Task: estimate the GGA-PBEsol result for the (0 1 0) face of Ru₃Pt₂Ni intermetallic [Cm] (d_slab = 4.1 Å).
Answer: E_surf 2.95 J/m2

Q: What does HSE give for the (010) surface of LaPd2Sn2 [C2/m] (13.6 Å film) (remark: doubtful: it includes the strain energy of another functional's geometry)?
A: The E_surf is 1.17 J/m2.

Q: What does vdW-DF3-opt1 give for orthorhombic iridium monosilicide(0 1 0) surface (d_slab = 4.9 Å) (remark: doubtful: it includes the strain energy of another functional's geometry)?
A: The E_surf is 2.22 J/m2.

Q: What does GGA-PBEsol give for the (0001) surface of Co2GaGe2 [P-3m1] (4.7 Å film)?
A: The E_surf is 1.16 J/m2.

Q: What does optPBE-vdW give for the (101̄0) face of zirconium copper telluride (Zr₆CuTe₂) [P6̄2m] (d_slab = 6.6 Å) (remark: doubtful: it includes the strain energy of another functional's geometry)?
A: The E_surf is 1.31 J/m2.

Task: estimate the optB88-vdW result for the (10-10) surface of La3NiIn3Ge2 [P-62m] (19.4 Å film) (remark: doubtful: it includes the strain energy of another functional's geometry).
Answer: E_surf 0.98 J/m2

Task: estimate the r²SCAN result for In₂Ga₂BAs₅(0 1 0) surface [Cm] (d_slab = 4.0 Å).
Answer: E_surf 0.43 J/m2

Task: estimate the r²SCAN result for the (0 0 1) face of MgZrRh intermetallic [Pnma] (d_slab = 8.2 Å).
Answer: E_surf 1.76 J/m2

Q: What does HSE give for the (1 0 0) face of Pd₈InAl₂ intermetallic [C2/m] (d_slab = 19.3 Å) (remark: doubtful: it includes the strain energy of another functional's geometry)?
A: The E_surf is 1.60 J/m2.

Q: What does PBEsol+D3(BJ) give for the (010) surface of SnSiO4 [Cmmm] (12.9 Å film) (remark: doubtful: it includes the strain energy of another functional's geometry)?
A: The E_surf is 1.63 J/m2.

Task: estimate the GGA-PBEsol result for the (1 1 0) face of Mn₄FePtNi₄ intermetallic [P4mm] (d_slab = 8.2 Å).
Answer: E_surf 2.09 J/m2

Task: estimate the DFT-LDA result for Cd₅S₂Te₃(1 0 0) surface [Imm2] (d_slab = 4.4 Å) (remark: doubtful: it includes the strain energy of another functional's geometry).
Answer: E_surf 0.32 J/m2

Task: estimate the r2SCAN+rVV10 result for Ti₄SnC₂Se(112̄0) surface [P6̄m2] (d_slab = 6.4 Å).
Answer: E_surf 2.32 J/m2

Task: estimate the r²SCAN result for the (100) surface of Cu2NiAsS4 [I-42m] (5.2 Å film).
Answer: E_surf 0.52 J/m2

Q: What does GGA-PBEsol give for the (1 0 0) face of magnesium cadmium zinc telluride (MgCdZn₃Te₅) [Imm2] (d_slab = 4.4 Å)?
A: The E_surf is 0.27 J/m2.

Q: What does HSE give for the (0001) face of Rh₂Cu₂Zn₃ intermetallic [R3̄m] (d_slab = 12.0 Å) (remark: doubtful: it includes the strain energy of another functional's geometry)?
A: The E_surf is 1.34 J/m2.

When SiO2 (amorphous) is measured, the mean surface energy is 0.27 J/m² (surface enthalpy).
Q: What does r2SCAN+D3(BJ)-ATM give for silica(0 0 1) surface [P2₁/c] (d_slab = 12.3 Å)?
A: The E_surf is 0.78 J/m2.

Task: estimate the vdW-DF-C09 result for the (0 0 1) face of calcium manganese germanide (CaMn₄Ge₆) [I4̄2m] (d_slab = 13.1 Å) (remark: doubtful: it includes the strain energy of another functional's geometry).
Answer: E_surf 1.66 J/m2

Q: What does HSE12s give for the (1 0 0) face of manganese palladium phosphide (MnPdP) [P4/nmm] (d_slab = 3.6 Å) (remark: doubtful: it includes the strain energy of another functional's geometry)?
A: The E_surf is 0.08 J/m2.

Q: What does PET-OMat-S (machine-learned potential) give for the (10-11) surface of Mn3Ge [P63/mmc] (9.0 Å film)?
A: The E_surf is 1.92 J/m2.

Task: estimate the PET-OMAD-S (machine-learned potential) result for Hg₃STe₂(0 1 0) surface [Cmc2₁] (d_slab = 11.5 Å).
Answer: E_surf 0.14 J/m2

Q: What does r²SCAN give for the (0 0 1) face of YPdGa intermetallic [Pnma] (d_slab = 15.0 Å)?
A: The E_surf is 1.57 J/m2.

Task: estimate the HSEsol result for the (1 1 0) face of gold silver antimonide (AuAgSb) [F4̄3m] (d_slab = 13.6 Å) (remark: doubtful: it includes the strain energy of another functional's geometry).
Answer: E_surf 0.60 J/m2

Task: estimate the GGA-PBEsol result for the (110) surface of TaPd2Cu [P4/mmm] (6.0 Å film).
Answer: E_surf 2.16 J/m2